| Compound | Symmetry | Case | Functional | Remark | Result |
|---|---|---|---|---|---|
| Ba3Au2As4 | C2/m | 197Au Mössbauer spectrum | r²SCAN+rVV10 | - | quadrupolar splitting for Au 4.76 mm/s; EFG V_zz (Au) 42.1 ×10²¹ V/m²; EFG asymmetry (Au) 0.63 |
| SrGa2As2O7 | R32 | - | DFT-r2SCAN | - | root-mean-square displacement of Sr along one axis at 0 K 0.044 Å; root-mean-square displacement of Ga along one axis at 0 K 0.040 Å; root-mean-square displacement of As along one axis at 0 K 0.042 Å; root-mean-square displacement of O along one axis at 0 K 0.068 Å |
| potassium difluoroiodate | Pca2_1 | - | DFT-r2SCAN | - | ferroelectric switching barrier (upper bound) 203 meV per atom; upper limit on the depth of the polar energy well 103 meV per atom; ideal polarisation reversal field (upper limit) 88.3 MV/cm |
| Ta3O6N | Cm | electrons | r²SCAN + SOC | - | Seebeck coefficient at 600 K and a carrier concentration of 1e+21 cm⁻³ -34 uV/K |
| diamond-cubic germanium | - | (V_Ge–V_Ge) defect complex | DFT-HSE06 | another spin is within 0.1 eV | total magnetic moment in charge state -2 2 μ_B |
| TlBiHgTe3 | Cmcm | - | r²SCAN+rVV10 | - | EFG V_zz (Hg) -12.0 ×10²¹ V/m²; EFG asymmetry (Hg) 0.90; absolute value of the nuclear quadrupole coupling constant of mercury 112 MHz; highest NQR transition frequency for Hg 63.1 MHz |
| AuBi6O12 | R-3 | gold-197 Mössbauer spectra | DFT-r2SCAN | - | quadrupolar splitting for Au 0.22 mm/s; EFG V_zz (Au) 2.11 ×10²¹ V/m²; EFG asymmetry (Au) 0.00 |
| YIrAl | Pnma | - | DFT-r2SCAN | - | EFG V_zz (Ir) 23.0 ×10²¹ V/m²; EFG asymmetry (Ir) 0.27; absolute value of the nuclear quadrupole coupling constant of iridium 453 MHz; highest NQR transition frequency for Ir 229 MHz |
| PtCs3H5 | P4/mbm | hole transport | HSE06 + SOC | - | Seebeck coefficient at 600 K and a carrier concentration of 1e+21 cm⁻³ 55 uV/K |
| Co6TiAs4 | P-6m2 | - | r²SCAN + SOC | - | m_orb(Ti) for M ∥ a -0.004 μ_B |
| low-cristobalite gallium orthophosphate | - | temp. 300 K | DFT-r2SCAN | - | phonon thermal conductivity 6.0 W/(m·K); monoisotopic lattice thermal conductivity 6.0 W/(m·K); lattice thermal conductivity at a grain size of 100 nm 4.2 W/(m·K); lattice thermal diffusivity (D_lat) 3.2 mm²/s; heat-capacity-weighted anharmonic phonon linewidth as a percentage of frequency 2.1 |
| Cd3HgS4 | Pmn2_1 | - | HSE06 + SOC | - | Seebeck coefficient α at 900 K without doping -708 uV/K |